DFT results

Compound & Symmetry & Functional & Minimum hydrogen–oxygen bond distance d$_{min}$ [Å] & Minimum hydrogen–carbon bond distance d$_{min}$ [Å] & Minimum nitrogen–carbon bond distance d$_{min}$ [Å] & Minimum phosphorus–oxygen bond distance d$_{min}$ [Å] & Minimum lead–oxygen bond distance d$_{min}$ [Å] \\
\hline
C$_{6}$H$_{16}$N$_{2}$O$_{6}$P$_{2}$Pb & C2/c & r2SCAN+rVV10 & 1.03 & 1.09 & 1.47 & 1.51 & 2.47 \\